{"formula": "PdAu8", "sg": "I4/mmm", "xc": "EAM (force field)", "remark": "without LO-TO splitting", "highest Γ-point phonon frequency [cm-1]": 130}
{"formula": "LuKO2", "sg": "R-3m", "case": "neutral Lu antisite on the K site (Lu_K), supercell of 28 atoms", "xc": "DFT-r2SCAN", "net spin magnetization integrated over the cell [Bohr magnetons]": 1.938, "highest spin moment of any atom [Bohr magnetons]": 0.531}
{"formula": "Pt2NbMg(110)", "sg": "P4/mmm", "case": "film 4.0 angstroms in thickness", "xc": "DFT-HSE06", "remark": "doubtful: it includes the strain energy of another functional's geometry", "specific surface energy [J m⁻²]": 2.02}
{"formula": "CuRa2PoO6", "sg": "Fm-3m", "case": "Br replacing Po (Br_Po), site fraction 1/4", "xc": "DFT-r2SCAN", "substitution energy [eV]": 4.14}
{"formula": "CoIrGe2", "sg": "Fm-3m", "xc": "DFT-PBEsol", "formation energy per atom [eV/atom]": -0.06}
{"formula": "NiRu2Mo(100)", "sg": "Imm2", "case": "film 4.1 angstroms in thickness", "xc": "DFT-PBEsol", "specific surface energy [J m⁻²]": 3.02}
{"formula": "TiWSi3C5", "sg": "P3m1", "case": "N replacing C (N_C) (next to 1 Si and 3 Ti), site fraction 1/20", "xc": "DFT-HSE06", "remark": "doubtful: the cells may differ in a second way, such as a distortion that only some of them made, so their differences needn't come from the stated change", "substitution energy [eV]": -2.61}
{"formula": "Co4Nb2TiGe4", "sg": "Imm2", "xc": "DFT-r2SCAN", "mass density [g/cm3]": 8.412, "average nearest-neighbor distance [Å]": 2.409, "cell length a [Å]": 3.722, "unit-cell edge length b [Å]": 6.487, "unit-cell edge length c [Å]": 12.42, "average distance between Ti and its 6 nearest neighbours [Å]": 2.725}
{"formula": "CuInTe2", "sg": "I-42d", "case": "Si substituting for Cu, 1 in 8", "xc": "optB88-vdW", "remark": "doubtful: it includes the strain energy of another functional's geometry", "substitution energy [eV]": 2.09}
{"formula": "Sn4In2NiSc2(100)", "sg": "Cmmm", "case": "film 4.2 angstroms in thickness", "xc": "DFT-PBEsol", "DOS within ~0.2 eV of E_F [states/eV per atom]": 0.629}
{"formula": "ZnRh2Ir(100)", "sg": "I4/mmm", "case": "film 7.6 angstroms in thickness", "xc": "DFT-PBEsol", "DOS within ~0.2 eV of E_F [states/eV per atom]": 1.127}
{"formula": "Cs2In2As2O", "sg": "C2/m", "case": "Se substituting for As, 1 in 8", "xc": "N12", "remark": "doubtful: it includes the strain energy of another functional's geometry", "substitution energy [eV]": -0.46}
{"formula": "NbTe5", "sg": "Cmcm", "case": "neutral Te vacancy (6-fold site), 36-atom cell, Nb-rich", "xc": "r2SCAN+D3(BJ)", "defect formation enthalpy ΔH_f [eV]": 0.22}
{"formula": "SnPt4(001)", "sg": "Imma", "case": "film 7.3 angstroms in thickness", "xc": "r2SCAN+SOC", "remark": "doubtful: it includes the strain energy of another functional's geometry", "specific surface energy [J m⁻²]": 1.75}
{"formula": "Sn2Cu2PtNiSc2", "sg": "P-4m2", "xc": "mBEEF", "cell volume per atom [Å3/atom]": 16.1}
{"formula": "TaLuO4", "sg": "P2_1/c", "case": "Zr replacing Ta (Zr_Ta), site fraction 1/8", "xc": "DFT-r2SCAN", "cell length a [Å]": 7.499, "unit-cell edge length b [Å]": 5.232, "unit-cell edge length c [Å]": 7.491, "average nearest-neighbor distance at the 6-coordinate dopant site [Å]": 2.092, "ΔV_atom/V_atom [%]": 0.227}
{"formula": "PbSnRu", "sg": "Ima2", "xc": "OFR2", "calculated E_g [eV]": 0.00}
{"formula": "InPd2Y2", "sg": "P4/mbm", "case": "Li replacing Pd (Li_Pd), site fraction 1/12", "xc": "SevenNet-l3i5 (machine-learned potential)", "substitution energy [eV]": 1.45}
{"formula": "Nb2Si", "sg": "I4/mcm", "case": "(101) surface, 3.9 Å film", "xc": "DFT-r2SCAN", "specific surface energy [J m⁻²]": 2.34}
{"formula": "Cu3Al2Mo", "sg": "C2", "xc": "DFT-PBEsol", "DOS within ~0.4 eV of E_F [states/eV per atom]": 0.621}
{"formula": "Al8Cu4RhCo3", "sg": "Imm2", "xc": "TM", "remark": "doubtful: it includes the strain energy of another functional's geometry", "ΔE_mix vs. Cmme RhCuAl2 and Cmme CoCuAl2 [meV atom⁻¹]": 5.001}
{"formula": "Mo13Ti3", "sg": "Amm2", "case": "neutral vacancy on the Mo sublattice (V_Mo) (site 4 of 7), 32-atom host supercell, Ti-rich regime", "xc": "MS1", "remark": "doubtful: it includes the strain energy of another functional's geometry", "defect formation enthalpy ΔH_f [eV]": 3.84}
{"formula": "MnCoCa3O6", "sg": "R-3c", "case": "neutral Co antisite on the Mn site (Co_Mn), relative to the pure elements, supercell of 44 atoms", "xc": "DFT-PBEsol", "defect formation enthalpy ΔH_f [eV]": 2.06}
{"formula": "Cd6S2Se3Te(10-10)", "sg": "P31m", "case": "film 6.4 angstroms in thickness", "xc": "MACE-MPA-0 (machine-learned potential)", "specific surface energy [J m⁻²]": 0.27}